Relaxed structures from a DFT study of atomic Al adsorbed on Al/Cu-terminated η2-CuAl(001) (axes b < c < a)

They can include metastable forms and reference structures, such as a clean host or a free molecule. Learned potentials proposed many of the starting structures, and made any amorphous part.

A slab (Al61Cu55), relaxed in rev-vdW-DF2 with the first 80 atoms held:
116
Lattice="11.861 0 0 -5.7262 10.3872 0 0 0 27.5" pbc="T T F"
Al 3.222 1.439 6
Cu 5.719 1.651 6.026
Al -0.295 3.516 6
Cu 2.202 3.728 6.026
Al 8.048 5.594 6
Cu -1.315 5.806 6.026
Al 4.531 7.671 6
Cu 7.028 7.883 6.026
Al 1.013 9.749 6
Cu 3.511 9.961 6.026
Al 8.217 1.863 6.053
Al 4.699 3.94 6.053
Al 1.182 6.018 6.053
Al -2.335 8.095 6.053
Al 6.008 10.173 6.053
Cu 1.074 1.818 7.314
Cu 9.417 3.895 7.314
Cu 5.9 5.973 7.314
Cu 2.382 8.05 7.314
Cu -1.135 10.128 7.314
Cu 10.333 1.429 7.399
Cu 6.815 3.507 7.399
Cu 3.298 5.584 7.399
Cu -0.219 7.662 7.399
Cu -3.737 9.739 7.399
Al 5.745 1.694 8.638
Al 2.228 3.772 8.638
Al -1.29 5.849 8.638
Al 7.054 7.926 8.638
Al 3.536 10.004 8.638
Al 2.954 0.985 8.86
Al -0.563 3.063 8.86
Al 7.78 5.14 8.86
Al 4.263 7.217 8.86
Al 0.745 9.295 8.86
Al 0.163 0.276 9.083
Al 8.507 2.353 9.083
Al 4.989 4.431 9.083
Al 1.472 6.508 9.083
Al -2.046 8.586 9.083
Cu 7.436 0.541 10.321
Cu 3.919 2.618 10.321
Cu 0.401 4.696 10.321
Cu -3.116 6.773 10.321
Cu 5.227 8.851 10.321
Cu 4.834 0.152 10.406
Cu 1.317 2.229 10.406
Cu -2.201 4.307 10.406
Cu 6.143 6.384 10.406
Cu 2.625 8.462 10.406
Al 9.552 0.107 11.668
Cu 0.189 0.319 11.694
Al 2.686 0.531 11.72
Al 6.035 2.185 11.668
Cu 8.532 2.397 11.694
Al -0.832 2.608 11.72
Al 2.517 4.262 11.668
Cu 5.015 4.474 11.694
Al 7.512 4.686 11.72
Al -1 6.34 11.668
Cu 1.497 6.551 11.694
Al 3.995 6.763 11.72
Al -4.518 8.417 11.668
Cu -2.02 8.629 11.694
Al 0.477 8.841 11.72
Cu 7.404 0.486 12.982
Cu 3.886 2.564 12.982
Cu 0.369 4.641 12.982
Cu -3.148 6.718 12.982
Cu 5.195 8.796 12.982
Cu 4.802 0.097 13.067
Cu 1.284 2.175 13.067
Cu -2.233 4.252 13.067
Cu 6.111 6.33 13.067
Cu 2.593 8.407 13.067
Al 0.214 0.362 14.305
Al 8.557 2.44 14.305
Al 5.04 4.517 14.305
Al 1.523 6.595 14.305
Al -1.995 8.672 14.305
Al 5.786 1.76 14.525
Al 2.267 3.839 14.535
Al -1.251 5.917 14.525
Al 7.095 7.941 14.579
Al 3.53 10.047 14.579
Al 7.828 5.158 14.733
Al 0.738 9.345 14.733
Al 2.974 1.04 14.752
Al -0.525 3.107 14.752
Al 4.288 7.26 14.769
Cu 5.457 9.24 15.995
Cu 10.293 1.274 16.058
Cu 6.733 3.362 16.064
Cu 3.22 5.452 16.088
Cu -0.306 7.519 16.064
Cu -3.853 9.629 16.058
Cu 7.707 0.981 16.188
Cu 4.173 3.061 16.174
Cu 0.666 5.132 16.174
Cu -2.861 7.223 16.188
Al 8.939 3.049 17.118
Al 5.434 5.175 17.115
Al 1.91 7.257 17.114
Al -1.645 9.3 17.118
Cu 3.032 1.135 17.248
Cu -0.47 3.203 17.248
Cu 7.882 5.285 17.23
Cu 0.823 9.454 17.23
Al 5.51 1.31 17.296
Al 1.967 3.33 17.28
Al -1.513 5.458 17.296
Cu 4.374 7.404 17.306
Al 0.52 0.879 17.495
Al 6.9 7.566 17.494
Al 3.295 9.695 17.494
Al 5.504 9.319 18.832

A slab (Al61Cu55), relaxed in rev-vdW-DF2 with the first 80 atoms held:
116
Lattice="11.861 0 0 -5.7262 10.3872 0 0 0 27.5" pbc="T T F"
Al 3.222 1.439 6
Cu 5.719 1.651 6.026
Al -0.295 3.516 6
Cu 2.202 3.728 6.026
Al 8.048 5.594 6
Cu -1.315 5.806 6.026
Al 4.531 7.671 6
Cu 7.028 7.883 6.026
Al 1.013 9.749 6
Cu 3.511 9.961 6.026
Al 8.217 1.863 6.053
Al 4.699 3.94 6.053
Al 1.182 6.018 6.053
Al -2.335 8.095 6.053
Al 6.008 10.173 6.053
Cu 1.074 1.818 7.314
Cu 9.417 3.895 7.314
Cu 5.9 5.973 7.314
Cu 2.382 8.05 7.314
Cu -1.135 10.128 7.314
Cu 10.333 1.429 7.399
Cu 6.815 3.507 7.399
Cu 3.298 5.584 7.399
Cu -0.219 7.662 7.399
Cu -3.737 9.739 7.399
Al 5.745 1.694 8.638
Al 2.228 3.772 8.638
Al -1.29 5.849 8.638
Al 7.054 7.926 8.638
Al 3.536 10.004 8.638
Al 2.954 0.985 8.86
Al -0.563 3.063 8.86
Al 7.78 5.14 8.86
Al 4.263 7.217 8.86
Al 0.745 9.295 8.86
Al 0.163 0.276 9.083
Al 8.507 2.353 9.083
Al 4.989 4.431 9.083
Al 1.472 6.508 9.083
Al -2.046 8.586 9.083
Cu 7.436 0.541 10.321
Cu 3.919 2.618 10.321
Cu 0.401 4.696 10.321
Cu -3.116 6.773 10.321
Cu 5.227 8.851 10.321
Cu 4.834 0.152 10.406
Cu 1.317 2.229 10.406
Cu -2.201 4.307 10.406
Cu 6.143 6.384 10.406
Cu 2.625 8.462 10.406
Al 9.552 0.107 11.668
Cu 0.189 0.319 11.694
Al 2.686 0.531 11.72
Al 6.035 2.185 11.668
Cu 8.532 2.397 11.694
Al -0.832 2.608 11.72
Al 2.517 4.262 11.668
Cu 5.015 4.474 11.694
Al 7.512 4.686 11.72
Al -1 6.34 11.668
Cu 1.497 6.551 11.694
Al 3.995 6.763 11.72
Al -4.518 8.417 11.668
Cu -2.02 8.629 11.694
Al 0.477 8.841 11.72
Cu 7.404 0.486 12.982
Cu 3.886 2.564 12.982
Cu 0.369 4.641 12.982
Cu -3.148 6.718 12.982
Cu 5.195 8.796 12.982
Cu 4.802 0.097 13.067
Cu 1.284 2.175 13.067
Cu -2.233 4.252 13.067
Cu 6.111 6.33 13.067
Cu 2.593 8.407 13.067
Al 0.214 0.362 14.305
Al 8.557 2.44 14.305
Al 5.04 4.517 14.305
Al 1.523 6.595 14.305
Al -1.995 8.672 14.305
Al 5.796 1.759 14.525
Al -1.258 5.925 14.525
Al 7.1 7.979 14.526
Al 3.56 10.07 14.526
Al 2.25 3.809 14.561
Al 3.005 1.044 14.806
Al -0.536 3.135 14.806
Al 7.808 5.185 14.753
Al 4.293 7.269 14.755
Al 0.771 9.341 14.753
Cu 10.259 1.283 16.047
Cu -3.829 9.604 16.047
Cu 4.167 3.039 16.136
Cu 6.735 3.361 16.085
Cu 0.649 5.116 16.136
Cu 3.221 5.454 16.056
Cu -0.308 7.521 16.085
Cu 5.464 9.251 16.127
Cu 7.694 0.984 16.193
Cu -2.853 7.213 16.192
Al 8.969 3.059 17.125
Al 5.415 5.139 17.123
Al 1.886 7.223 17.123
Al -1.651 9.331 17.125
Al 0.465 0.787 17.332
Al 5.481 1.32 17.319
Cu 7.888 5.285 17.253
Al -1.49 5.437 17.319
Cu 4.351 7.367 17.273
Al 6.83 7.542 17.305
Cu 0.82 9.459 17.253
Al 3.308 9.623 17.305
Cu 2.961 1.178 17.368
Cu -0.398 3.162 17.368
Al 2.107 3.567 17.442
Al 1.256 2.114 19.384
